{"formula": "GaFe3", "sg": "No. 223", "xc": "r²SCAN", "plasma frequency ωp [eV]": 6.27, "rms Fermi velocity ⟨v_F²⟩^(1/2) [×10⁵ m/s]": 5.89, "ρ·λ [×10⁻¹⁶ Ω m²]": 9.02, "current spin polarisation P [%]": 73}
{"formula": "Pt5IrTi6", "sg": "No. 12", "xc": "r²SCAN", "plasma frequency ωp [eV]": 4.24, "rms Fermi velocity ⟨v_F²⟩^(1/2) [×10⁵ m/s]": 4.25, "ρ·λ [×10⁻¹⁶ Ω m²]": 12.7, "smallest intraband plasma frequency [eV]": 3.87, "maximum plasma frequency [eV]": 4.54, "ρ0λ along the best axis [×10⁻¹⁶ Ω m²]": 11.3}
{"formula": "Zn4Cu2Rh", "sg": "No. 65", "xc": "r²SCAN", "plasma frequency ωp [eV]": 5.43, "rms Fermi velocity ⟨v_F²⟩^(1/2) [×10⁵ m/s]": 6.70, "ρ·λ [×10⁻¹⁶ Ω m²]": 11.9, "smallest intraband plasma frequency [eV]": 4.98, "maximum plasma frequency [eV]": 6.14, "ρ0λ along the best axis [×10⁻¹⁶ Ω m²]": 9.61}
{"formula": "Sr8PN2", "sg": "C2/m", "xc": "r2SCAN+rVV10", "plasma frequency ωp [eV]": 1.22, "rms Fermi velocity ⟨v_F²⟩^(1/2) [×10⁵ m/s]": 3.38, "ρ·λ [×10⁻¹⁶ Ω m²]": 116, "smallest intraband plasma frequency [eV]": 0.85, "maximum plasma frequency [eV]": 1.65, "ρ0λ along the best axis [×10⁻¹⁶ Ω m²]": 68.2}
{"formula": "Al2Pd7Ca3", "sg": "No. 166", "xc": "r²SCAN", "plasma frequency ωp [eV]": 3.47, "rms Fermi velocity ⟨v_F²⟩^(1/2) [×10⁵ m/s]": 4.96, "ρ·λ [×10⁻¹⁶ Ω m²]": 22.1, "smallest intraband plasma frequency [eV]": 3.06, "maximum plasma frequency [eV]": 4.17, "ρ0λ along the best axis [×10⁻¹⁶ Ω m²]": 16.7}
{"formula": "SrRh2Zn", "sg": "R-3m", "xc": "r²SCAN", "plasma frequency ωp [eV]": 2.57, "rms Fermi velocity ⟨v_F²⟩^(1/2) [×10⁵ m/s]": 2.95, "ρ·λ [×10⁻¹⁶ Ω m²]": 24.3, "smallest intraband plasma frequency [eV]": 1.26, "maximum plasma frequency [eV]": 3.03, "ρ0λ along the best axis [×10⁻¹⁶ Ω m²]": 17.0}
{"formula": "Ga3Au8Ba3", "sg": "No. 12", "xc": "r²SCAN", "plasma frequency ωp [eV]": 3.36, "rms Fermi velocity ⟨v_F²⟩^(1/2) [×10⁵ m/s]": 4.46, "ρ·λ [×10⁻¹⁶ Ω m²]": 21.9, "smallest intraband plasma frequency [eV]": 2.60, "maximum plasma frequency [eV]": 4.08, "ρ0λ along the best axis [×10⁻¹⁶ Ω m²]": 15.2}
{"formula": "AgNa6F12", "sg": "No. 148", "xc": "r²SCAN", "plasma frequency ωp [eV]": 0.24, "rms Fermi velocity ⟨v_F²⟩^(1/2) [×10⁵ m/s]": 0.58, "ρ·λ [×10⁻¹⁶ Ω m²]": 549, "smallest intraband plasma frequency [eV]": 0.23, "maximum plasma frequency [eV]": 0.24, "ρ0λ along the best axis [×10⁻¹⁶ Ω m²]": 534}
{"formula": "AuBa2Si", "sg": "No. 63", "xc": "r²SCAN", "plasma frequency ωp [eV]": 2.99, "rms Fermi velocity ⟨v_F²⟩^(1/2) [×10⁵ m/s]": 4.44, "ρ·λ [×10⁻¹⁶ Ω m²]": 26.1, "smallest intraband plasma frequency [eV]": 0.75, "maximum plasma frequency [eV]": 3.84, "ρ0λ along the best axis [×10⁻¹⁶ Ω m²]": 17.4}
{"formula": "MnCu2Na2S4", "sg": "No. 12", "xc": "r²SCAN", "plasma frequency ωp [eV]": 1.54, "rms Fermi velocity ⟨v_F²⟩^(1/2) [×10⁵ m/s]": 1.91, "ρ·λ [×10⁻¹⁶ Ω m²]": 43.9, "smallest intraband plasma frequency [eV]": 0.45, "maximum plasma frequency [eV]": 2.01, "ρ0λ along the best axis [×10⁻¹⁶ Ω m²]": 28.0}
{"formula": "Ag6Ba4F19", "sg": "No. 197", "xc": "r²SCAN", "plasma frequency ωp [eV]": 0.43, "rms Fermi velocity ⟨v_F²⟩^(1/2) [×10⁵ m/s]": 0.72, "ρ·λ [×10⁻¹⁶ Ω m²]": 206, "current spin polarisation P [%]": -100}
{"formula": "Be12Fe", "sg": "No. 139", "xc": "r²SCAN", "plasma frequency ωp [eV]": 2.42, "rms Fermi velocity ⟨v_F²⟩^(1/2) [×10⁵ m/s]": 3.06, "ρ·λ [×10⁻¹⁶ Ω m²]": 28.3, "smallest intraband plasma frequency [eV]": 2.17, "maximum plasma frequency [eV]": 2.87, "ρ0λ along the best axis [×10⁻¹⁶ Ω m²]": 21.0}
{"formula": "La2CaSi2", "sg": "No. 127", "xc": "r²SCAN", "plasma frequency ωp [eV]": 2.08, "rms Fermi velocity ⟨v_F²⟩^(1/2) [×10⁵ m/s]": 3.67, "ρ·λ [×10⁻¹⁶ Ω m²]": 43.1, "smallest intraband plasma frequency [eV]": 2.07, "maximum plasma frequency [eV]": 2.08, "ρ0λ along the best axis [×10⁻¹⁶ Ω m²]": 41.1}
{"formula": "Ru4Er3Si12", "sg": "No. 64", "xc": "r²SCAN", "plasma frequency ωp [eV]": 1.92, "rms Fermi velocity ⟨v_F²⟩^(1/2) [×10⁵ m/s]": 3.44, "ρ·λ [×10⁻¹⁶ Ω m²]": 49.7, "smallest intraband plasma frequency [eV]": 1.90, "maximum plasma frequency [eV]": 1.93, "ρ0λ along the best axis [×10⁻¹⁶ Ω m²]": 48.9}
{"formula": "Ni6Sc12Si", "sg": "No. 204", "xc": "r²SCAN", "plasma frequency ωp [eV]": 1.60, "rms Fermi velocity ⟨v_F²⟩^(1/2) [×10⁵ m/s]": 1.20, "ρ·λ [×10⁻¹⁶ Ω m²]": 28.1, "current spin polarisation P [%]": 8}
{"formula": "Rh6RuNi5", "sg": "No. 65", "xc": "r²SCAN", "plasma frequency ωp [eV]": 4.85, "rms Fermi velocity ⟨v_F²⟩^(1/2) [×10⁵ m/s]": 3.39, "ρ·λ [×10⁻¹⁶ Ω m²]": 7.72, "smallest intraband plasma frequency [eV]": 4.54, "maximum plasma frequency [eV]": 5.09, "ρ0λ along the best axis [×10⁻¹⁶ Ω m²]": 7.17}
{"formula": "GaPtSm", "sg": "No. 62", "xc": "r²SCAN", "plasma frequency ωp [eV]": 3.77, "rms Fermi velocity ⟨v_F²⟩^(1/2) [×10⁵ m/s]": 4.50, "ρ·λ [×10⁻¹⁶ Ω m²]": 16.8, "smallest intraband plasma frequency [eV]": 3.13, "maximum plasma frequency [eV]": 4.15, "ρ0λ along the best axis [×10⁻¹⁶ Ω m²]": 14.1}
{"formula": "Al2Hf3", "sg": "No. 136", "xc": "r²SCAN", "plasma frequency ωp [eV]": 2.59, "rms Fermi velocity ⟨v_F²⟩^(1/2) [×10⁵ m/s]": 2.34, "ρ·λ [×10⁻¹⁶ Ω m²]": 18.8, "smallest intraband plasma frequency [eV]": 2.22, "maximum plasma frequency [eV]": 3.20, "ρ0λ along the best axis [×10⁻¹⁶ Ω m²]": 13.9}
{"formula": "BaSrCa2In2", "sg": "P-3m1", "xc": "r²SCAN", "plasma frequency ωp [eV]": 2.06, "rms Fermi velocity ⟨v_F²⟩^(1/2) [×10⁵ m/s]": 2.89, "ρ·λ [×10⁻¹⁶ Ω m²]": 36.3, "smallest intraband plasma frequency [eV]": 1.97, "maximum plasma frequency [eV]": 2.23, "ρ0λ along the best axis [×10⁻¹⁶ Ω m²]": 29.8}
{"formula": "Pd2Ni3Se8", "sg": "No. 12", "xc": "r²SCAN", "plasma frequency ωp [eV]": 2.63, "rms Fermi velocity ⟨v_F²⟩^(1/2) [×10⁵ m/s]": 3.32, "ρ·λ [×10⁻¹⁶ Ω m²]": 25.9, "smallest intraband plasma frequency [eV]": 2.20, "maximum plasma frequency [eV]": 3.00, "ρ0λ along the best axis [×10⁻¹⁶ Ω m²]": 21.1}
{"formula": "Ti3N2", "sg": "No. 164", "xc": "r²SCAN", "plasma frequency ωp [eV]": 3.52, "rms Fermi velocity ⟨v_F²⟩^(1/2) [×10⁵ m/s]": 2.85, "ρ·λ [×10⁻¹⁶ Ω m²]": 12.0, "smallest intraband plasma frequency [eV]": 3.51, "maximum plasma frequency [eV]": 3.53, "ρ0λ along the best axis [×10⁻¹⁶ Ω m²]": 11.8}
{"formula": "ordered Hf1.5Ti0.5Cu", "sg": "No. 99", "xc": "r²SCAN", "plasma frequency ωp [eV]": 3.22, "rms Fermi velocity ⟨v_F²⟩^(1/2) [×10⁵ m/s]": 3.73, "ρ·λ [×10⁻¹⁶ Ω m²]": 19.2, "smallest intraband plasma frequency [eV]": 2.51, "maximum plasma frequency [eV]": 3.53, "ρ0λ along the best axis [×10⁻¹⁶ Ω m²]": 15.8}
{"formula": "Ga4CoMg", "sg": "No. 51", "xc": "r²SCAN", "plasma frequency ωp [eV]": 4.00, "rms Fermi velocity ⟨v_F²⟩^(1/2) [×10⁵ m/s]": 7.08, "ρ·λ [×10⁻¹⁶ Ω m²]": 22.9, "smallest intraband plasma frequency [eV]": 3.42, "maximum plasma frequency [eV]": 4.91, "ρ0λ along the best axis [×10⁻¹⁶ Ω m²]": 14.9}
{"formula": "Pt2RhCoLa6", "sg": "No. 146", "xc": "r²SCAN", "plasma frequency ωp [eV]": 2.25, "rms Fermi velocity ⟨v_F²⟩^(1/2) [×10⁵ m/s]": 2.68, "ρ·λ [×10⁻¹⁶ Ω m²]": 28.9, "smallest intraband plasma frequency [eV]": 2.22, "maximum plasma frequency [eV]": 2.30, "ρ0λ along the best axis [×10⁻¹⁶ Ω m²]": 27.1}
{"formula": "NiCa3", "sg": "No. 63", "xc": "r2SCAN+rVV10", "plasma frequency ωp [eV]": 2.57, "rms Fermi velocity ⟨v_F²⟩^(1/2) [×10⁵ m/s]": 3.80, "ρ·λ [×10⁻¹⁶ Ω m²]": 30.3, "smallest intraband plasma frequency [eV]": 2.04, "maximum plasma frequency [eV]": 3.11, "ρ0λ along the best axis [×10⁻¹⁶ Ω m²]": 22.2}
{"formula": "Ag4Zn2In", "sg": "P1", "xc": "r²SCAN", "plasma frequency ωp [eV]": 6.87, "rms Fermi velocity ⟨v_F²⟩^(1/2) [×10⁵ m/s]": 10.5, "ρ·λ [×10⁻¹⁶ Ω m²]": 11.6, "smallest intraband plasma frequency [eV]": 6.48, "maximum plasma frequency [eV]": 7.26, "ρ0λ along the best axis [×10⁻¹⁶ Ω m²]": 10.5}
{"formula": "Mg6YCa2", "sg": "No. 191", "xc": "r²SCAN", "plasma frequency ωp [eV]": 4.17, "rms Fermi velocity ⟨v_F²⟩^(1/2) [×10⁵ m/s]": 4.83, "ρ·λ [×10⁻¹⁶ Ω m²]": 15.0, "smallest intraband plasma frequency [eV]": 3.80, "maximum plasma frequency [eV]": 4.82, "ρ0λ along the best axis [×10⁻¹⁶ Ω m²]": 11.1}
{"formula": "PdTiMg", "sg": "No. 129", "xc": "r²SCAN", "plasma frequency ωp [eV]": 4.52, "rms Fermi velocity ⟨v_F²⟩^(1/2) [×10⁵ m/s]": 4.96, "ρ·λ [×10⁻¹⁶ Ω m²]": 13.4, "smallest intraband plasma frequency [eV]": 3.39, "maximum plasma frequency [eV]": 4.99, "ρ0λ along the best axis [×10⁻¹⁶ Ω m²]": 11.9}
{"formula": "Sn5Rh3Tb2", "sg": "No. 36", "xc": "r²SCAN", "plasma frequency ωp [eV]": 3.19, "rms Fermi velocity ⟨v_F²⟩^(1/2) [×10⁵ m/s]": 4.49, "ρ·λ [×10⁻¹⁶ Ω m²]": 23.2, "smallest intraband plasma frequency [eV]": 1.45, "maximum plasma frequency [eV]": 4.81, "ρ0λ along the best axis [×10⁻¹⁶ Ω m²]": 10.8}
{"formula": "Ti4PN2S", "sg": "P-6m2", "xc": "r²SCAN", "plasma frequency ωp [eV]": 3.88, "rms Fermi velocity ⟨v_F²⟩^(1/2) [×10⁵ m/s]": 4.19, "ρ·λ [×10⁻¹⁶ Ω m²]": 14.3, "smallest intraband plasma frequency [eV]": 3.67, "maximum plasma frequency [eV]": 3.98, "ρ0λ along the best axis [×10⁻¹⁶ Ω m²]": 13.6}
{"formula": "AuPtZr4", "sg": "No. 124", "xc": "r²SCAN", "plasma frequency ωp [eV]": 2.38, "rms Fermi velocity ⟨v_F²⟩^(1/2) [×10⁵ m/s]": 2.20, "ρ·λ [×10⁻¹⁶ Ω m²]": 21.0, "smallest intraband plasma frequency [eV]": 2.15, "maximum plasma frequency [eV]": 2.80, "ρ0λ along the best axis [×10⁻¹⁶ Ω m²]": 15.0}
{"formula": "AuBa4N", "sg": "No. 63", "xc": "r²SCAN", "plasma frequency ωp [eV]": 1.71, "rms Fermi velocity ⟨v_F²⟩^(1/2) [×10⁵ m/s]": 2.91, "ρ·λ [×10⁻¹⁶ Ω m²]": 50.5, "smallest intraband plasma frequency [eV]": 1.53, "maximum plasma frequency [eV]": 1.99, "ρ0λ along the best axis [×10⁻¹⁶ Ω m²]": 40.6}